Formula & Symmetry & System & Theory & Remark & Result \\
\hline
clean W(110) surface & - & surface W atom (bonded to 10 W, and to F of the adsorbate; 0.1 Å above the adsorbate-free surface's top heavy atom; one of 7 alike) beside the adsorbed product of the step WF5* → WF4* + F* (earlier: WF6 dissociates at its bond to F), coverage 0.88 × 10¹⁴ cm⁻² & r2SCAN on r2SCAN+rVV10 geometries & the product may have lower forms & Bader charge of W (ground state) 0.28 e; Bader charge of W (with the core hole, counting its charge) -0.30 e; range of the initial-state W 4f7/2 shifts over the like atoms (highest less lowest) 0.17 eV \\
Al$_{3}$Ni$_{2}$ & P$\bar{3}$m1, no. 164 & vacancy-mediated migration of tungsten, substituting for Ni, as a complex with a vacant Ni site & r²SCAN & - & Bader charge of W (in the lowest state) -3.23 e; magnetic moment of W (in the lowest state) 0 μB; relaxation volume (in the lowest state) 7.1 Å³; shortest W-Al distance (in the lowest state) 2.54 Å; shortest W-Ni distance (in the lowest state) 2.79 Å \\